Simulation summary

DFT (PBEsol) gives Sc5Ru4In in P4/mmm a bulk modulus of 123 GPa.
r2SCAN meta-GGA predicts that Sc₄Pb₃Ge₅ in #8 has a bulk modulus of 71 GPa.